First-principles data

At the r2SCAN meta-GGA level, the point defect S_N in β-Si3N4 in #176 (net charge -3, at the N lattice position having 3 Si atoms 1.73 to 1.74 Å away) shows a Bader effective charge of an individual N atom at a distance of 3.4 Å from the defect center of -2.29 e, an average net Bader charge of 3 nitrogen atoms at a distance of 3.5 Å from the defect centre of -2.31 e, a Bader effective charge of an individual Si atom at a distance of 3.9 Å from the defect center of 3.07 e and a Bader effective charge of an individual N atom at a distance of 4.0 Å from the defect center of -2.32 e.
According to r2SCAN on r2SCAN+rVV10 geometries, an N atom (bonded to 2 C and Zr; one of 2 alike) of intact adsorbed ZrCp(NMe2)3 on O(2×2)/Ru(0001) surface with hcp-site O at 1/4 ML coverage (at a coverage of 0.99/nm²) (remark: the hole is probably overscreened in this small cell) has a Bader charge on core-ionised N, counting the hole's positive charge of -1.19 e and a Bader electrons gained by the adsorbate upon core-hole creation (overestimates the charge transfer) of 0.60.